First-principles data

| formula | space group | method | result |
|---|---|---|---|
| tetragonal Ba24Ge7SiO40 | I-4m2, #119 | r²SCANh | net magnetic moment μ 0.00 μ_B/atom |
| cubic Hf2Ir | Fd-3m, #227 | r2SCAN | heat of formation -0.77 eV atom⁻¹ |
| hexagonal La2Pt7In12 | P-6, #174 | r2SCAN | bulk modulus B0 106 GPa |
| triclinic Bi3SbO7 | P-1, #2 | HSE06+D3 | net magnetic moment μ 0.00 μ_B/atom |